Simulation summary

Within r²SCAN+rVV10, a Mo atom (bonded to 4 N) of gaseous bis(tert-butylimido)bis(dimethylamido)molybdenum (Mo(NtBu)2(NMe2)2) (isolated molecule) is found to have a smallest bond length d(Mo–N) of 1.76 Å and a longest Mo–N bond of 1.97 Å.